compound  case  theory  remark  shift on doping of the fourth-lowest level into which the valence band edge splits [eV]  spectral weight of the fourth-lowest level into which the valence band edge splits [%]
germanium (space group Fd-3m) substitutionally doped with oxygen to 6.8×10²⁰ atoms/cm³ (1.56 atomic percent)  periodic array of neutral dopants, at the undoped r2SCAN lattice, site symmetry mm2, no spin-orbit coupling, conduction band edge taken at L  HSE06 on r2SCAN geometries  not checked against measurements; another form is close in energy, and other methods may prefer it  0.584  15